Calculated properties

The (112) surface of AgCu2SbTe4 [I-4] was studied in r²SCAN+rVV10, where its surface energy equals 0.4 J m-2.

ScHf [P6̄m2, No. 187] was studied in r2SCAN, where its density ρ equals 8.00 g/cm^3, its energy above the convex hull of competing phases equals 39 meV atom⁻¹, its atomization energy per atom equals 5.16 eV/atom and its N(E_F) equals 1.12 per eV per atom.

Within r²SCAN+rVV10, SrLaPd [Cmcm, No. 63] is found to have a formation energy per atom of -0.5 eV/atom.

PbGa4O7 [Pmn21] was studied in DD-r²SCANH with spin-orbit coupling, where its lowest direct band-to-band transition energy minus band gap in DD-r2SCANH equals 0.52 eV.

D03 Fe3Ga [Fm-3m] (double counting: fixed, bands: pbesol, kelvin: 600) was studied in PBEsol+DMFT at 600 K with a fixed double counting, where its proportion of states on the magnetic ions at the poorer edge of the DMFT band gap, defined as 0 if the gap is absent or set by a broad band equals 0.00 % and its average long-lived magnetic moment of the Fe atoms from DMFT equals 1.56 Bohr magnetons.

Within r2SCAN, fluorite-type GdH₂ is found to have a largest atom-resolved magnetic moment of 6.93 Bohr magnetons, a net magnetization of 0.00 T, an absolute value of the spin polarization at E_F of 0.00 % and an energy of the lowest non-ferromagnetic order relative to the ferromagnetic state of -16 meV per magnetic atom.

Li2SrP2 [I4/mmm] was studied in HSEsol, where its formation energy per atom equals -0.9 eV/atom.

Within r2SCAN, the (101̄0) Ca₂Pt₆Si₃ surface [P6̄2m, No. 189] is found to have a surface energy of 1.2 J m-2.

Within r2SCAN, FeCoSi [Pnma, No. 62] is found to have a net spin moment of 1.0 μB/atom.

Th5PSe4 [I4/mmm] was studied in r2SCAN, where its K_0 equals 107 GPa.

YMoB₄ [Pbam, No. 55] was studied in r2SCAN, where its net spin moment equals 0.0 μB/atom.

Ag₃AsSe₃ [R3c, No. 161] was studied in r2SCAN, where its density ρ equals 6.30 g/cm^3, its energy above the convex hull of competing phases equals 18 meV atom⁻¹ and its atomization energy per atom equals 2.86 eV/atom.